DFT results

| formula | case | method | result |
|---|---|---|---|
| bare Ru(0001) | surface Ru atom (bonded to 9 Ru, and to N and C of the adsorbate; 0.1 Å above the adsorbate-free surface's top heavy atom; one of 2 alike) beside intact adsorbed 1,2,4-triazole, coverage 0.99 per nm² | r2SCAN on r2SCAN+rVV10 geometries | Bader charge of Ru (ground state) 0.12 e; Bader charge of Ru (with the core hole, counting its charge) -0.17 e; range of the initial-state Ru 3d5/2 shifts over the like atoms (highest less lowest) 0.07 eV |
| clean RuAl(110) surface | surface Ru atom (bonded to H, 6 Al and 4 Ru; level with the adsorbate-free surface's top heavy atom) beside intact adsorbed AlEt3, surface concentration Γ = 1.00 nm⁻² | r2SCAN on r2SCAN+rVV10 geometries | Bader charge of Ru (ground state) -1.72 e; Bader charge of Ru (with the core hole, counting its charge) -1.55 e |